Formula & Case & Functional & Remark & Transition-state Bader charge of the reacting Ru atom [e] & Transition-state Bader charge of the reacting C atom [e] & Transition-state Bader charge of the reacting H atom [e] \\
\hline
bare Ru(0001) & reaction Hf(NEtMe)4 → C12H31HfN4* + H* (by C-H scission; Hf(NEtMe)4 = tetrakis(ethylmethylamido)hafnium) at a full inhibitor layer of pyridine (bound by pyridine → pyridine*; 2.5 per nm²), 1.57 nm² cell & r2SCAN+rVV10 & the inhibitors move aside, over an unknown barrier & 0.00 & 0.60 & -0.17 \\